First-principles data

Mo$_3$CP$_2$ [No. 155]
functional: HSE06
remark: doubtful: it includes the strain energy of another functional's geometry
mixing enthalpy with respect to P$\bar{6}$m2 MoP and P$\bar{6}$m2 MoC: 201.3 meV per atom